First-principles data

1. PtMg2Ge2 (C2/m, #12): r2SCAN enthalpy of formation -0.48 eV atom⁻¹
2. ScBiTe3 (R3m, #160): r2SCANh enthalpy of formation -0.86 eV atom⁻¹
3. BeP2 (C2/c, #15): r2SCAN+rVV10 enthalpy of formation -0.40 eV atom⁻¹
4. Cu4Ce2SrGe4 (Immm, #71): r2SCAN+rVV10 enthalpy of formation -0.57 eV atom⁻¹